Computed values

[HSE] MgCd₃Se₄ (P-43m): electronic permittivity = 5.51, refractive index = 2.35, birefringence = 0.000, reflectance below the gap = 0.162, electronic polarisability = 31.9 Å³ per formula unit
[r²SCAN] BaZn(CO₃)F₂ (P6₃/m): electronic permittivity = 2.79, ionic permittivity = 7.59, refractive index = 1.67, birefringence = 0.105, reflectance below the gap = 0.063, electronic polarisability = 8.92 Å³ per formula unit
[HSE] silver(II) fluorosulfate (P2₁/c): electronic permittivity = 2.88, refractive index = 1.70, birefringence = 0.210, reflectance below the gap = 0.067, electronic polarisability = 15.2 Å³ per formula unit
[HSE] sodium tetrathiostannate (P-42₁c): electronic permittivity = 3.74, refractive index = 1.93, birefringence = 0.028, reflectance below the gap = 0.101, electronic polarisability = 24.3 Å³ per formula unit
[HSE] LiTa3O8 (C2/c): electronic permittivity = 4.42, refractive index = 2.10, birefringence = 0.109, reflectance below the gap = 0.126, electronic polarisability = 17.5 Å³ per formula unit
[HSE] zinc trifluoromethanesulfonate (R-3): electronic permittivity = 2.21, refractive index = 1.49, birefringence = 0.024, reflectance below the gap = 0.038, electronic polarisability = 14.4 Å³ per formula unit
[r²SCAN] Ba₂Y₃Si₂O₈F₅ (Pba2): electronic permittivity = 2.89, ionic permittivity = 7.85, refractive index = 1.70, birefringence = 0.038, reflectance below the gap = 0.067, electronic polarisability = 26.3 Å³ per formula unit
[HSE] InAl2N3 (Cmc21): electronic permittivity = 4.88, refractive index = 2.21, birefringence = 0.044, reflectance below the gap = 0.142, electronic polarisability = 9.59 Å³ per formula unit
[r²SCAN and r²SCAN+rVV10] chalcopyrite Ga₂SbAs: electronic permittivity = 13.5, ionic permittivity = 1.58, refractive index = 3.67, birefringence = 0.013, reflectance below the gap = 0.327, electronic polarisability = 19.5 Å³ per formula unit
[HSE] Sr₄SnSe₅ (I4): electronic permittivity = 5.96, refractive index = 2.44, birefringence = 0.109, reflectance below the gap = 0.175, electronic polarisability = 44.6 Å³ per formula unit
[r²SCAN+U+rVV10 and HSE06] CdCl2-type nickel dichloride: electronic permittivity = 3.58, ionic permittivity = 1.75, refractive index = 1.89, birefringence = 0.225, reflectance below the gap = 0.095, electronic polarisability = 6.60 Å³ per formula unit
[HSE] KPrS₂ (R-3m): electronic permittivity = 4.41, refractive index = 2.10, birefringence = 0.259, reflectance below the gap = 0.126, electronic polarisability = 14.2 Å³ per formula unit
[r²SCAN] YBiO₂S (P3m1): electronic permittivity = 6.56, ionic permittivity = 21.6, refractive index = 2.56, birefringence = 0.015, reflectance below the gap = 0.192, electronic polarisability = 13.5 Å³ per formula unit
[r²SCAN] Ag₃ZrF₇ (Cm): electronic permittivity = 2.95, refractive index = 1.72, birefringence = 0.035, reflectance below the gap = 0.070, electronic polarisability = 15.0 Å³ per formula unit, highest polar longitudinal frequency = 554 cm-1
[HSE] BaAgAuS₂ (Cmme): electronic permittivity = 6.79, refractive index = 2.61, birefringence = 0.149, reflectance below the gap = 0.198, electronic polarisability = 18.4 Å³ per formula unit
[HSE] γ-Ba₄Ta₂O₉ (P6₃/m): electronic permittivity = 3.46, refractive index = 1.86, birefringence = 0.102, reflectance below the gap = 0.091, electronic polarisability = 28.6 Å³ per formula unit
[HSE] C12H8CdN2O4S (P-421m): electronic permittivity = 2.79, refractive index = 1.67, birefringence = 0.389, reflectance below the gap = 0.063, electronic polarisability = 30.0 Å³ per formula unit
[HSE] SrAu₂SnS₄ (I222): electronic permittivity = 5.94, refractive index = 2.44, birefringence = 0.326, reflectance below the gap = 0.175, electronic polarisability = 29.6 Å³ per formula unit
[r²SCAN] rubidium 2-thiobarbiturate (C2/m): electronic permittivity = 2.98, ionic permittivity = 2.54, refractive index = 1.73, birefringence = 0.365, reflectance below the gap = 0.071, electronic polarisability = 16.0 Å³ per formula unit
[r²SCAN and r²SCAN+rVV10] CdZn₃Se₄ (P-4m2): electronic permittivity = 6.46, ionic permittivity = 3.11, refractive index = 2.54, birefringence = 0.013, reflectance below the gap = 0.189, electronic polarisability = 29.3 Å³ per formula unit
[r²SCAN and HSE06] Rb₂CuV₂O₄(PO₄)₂ (P2₁/c): electronic permittivity = 2.88, ionic permittivity = 5.16, refractive index = 1.70, birefringence = 0.042, reflectance below the gap = 0.067, electronic polarisability = 24.8 Å³ per formula unit
[HSE] RuP₃ (P-1): electronic permittivity = 14.0, refractive index = 3.75, birefringence = 0.172, reflectance below the gap = 0.335, electronic polarisability = 11.9 Å³ per formula unit
[HSE] BaLaAgTeSe2 (Cmcm): electronic permittivity = 6.28, refractive index = 2.51, birefringence = 0.176, reflectance below the gap = 0.184, electronic polarisability = 28.6 Å³ per formula unit
[r²SCAN+U and HSE06] SrMoF₅ (C2/c): electronic permittivity = 2.13, ionic permittivity = 2.96, refractive index = 1.46, birefringence = 0.012, reflectance below the gap = 0.035, electronic polarisability = 8.02 Å³ per formula unit
[r²SCAN+U and HSE06] SrFeBP₂O₈(OH)₂ (C2/c): electronic permittivity = 2.92, ionic permittivity = 4.95, refractive index = 1.71, birefringence = 0.039, reflectance below the gap = 0.069, electronic polarisability = 16.8 Å³ per formula unit
[r²SCAN] Sr₆Mg₇H₂₆ (C2/m) (remark: has imaginary modes): electronic permittivity = 3.95, refractive index = 1.99, birefringence = 0.019, reflectance below the gap = 0.109, electronic polarisability = 54.6 Å³ per formula unit, highest polar longitudinal frequency = 1421 cm-1
[r²SCAN+U and HSE06] Fe₂Cr(PO₄)₃ (R-3c): electronic permittivity = 3.45, ionic permittivity = 5.90, refractive index = 1.86, birefringence = 0.013, reflectance below the gap = 0.090, electronic polarisability = 22.6 Å³ per formula unit
[HSE] Pd(SeO₃)₂ (P2₁/c): electronic permittivity = 4.85, refractive index = 2.20, birefringence = 0.260, reflectance below the gap = 0.141, electronic polarisability = 17.4 Å³ per formula unit
[r²SCAN+U and HSE06] Ca2CoWO6 (R3): electronic permittivity = 4.38, ionic permittivity = 21.7, refractive index = 2.09, birefringence = 0.028, reflectance below the gap = 0.125, electronic polarisability = 15.0 Å³ per formula unit
[HSE] Sr2N2F (C2/c): electronic permittivity = 5.88, refractive index = 2.42, birefringence = 0.878, reflectance below the gap = 0.173, electronic polarisability = 13.3 Å³ per formula unit
[r²SCAN] BaB₂S₃O₁₃ (Pnma): electronic permittivity = 2.49, ionic permittivity = 3.07, refractive index = 1.58, birefringence = 0.028, reflectance below the gap = 0.050, electronic polarisability = 19.0 Å³ per formula unit
[HSE] SrSnF₆ (Fm-3m): electronic permittivity = 1.75, refractive index = 1.32, birefringence = 0.000, reflectance below the gap = 0.019, electronic polarisability = 8.04 Å³ per formula unit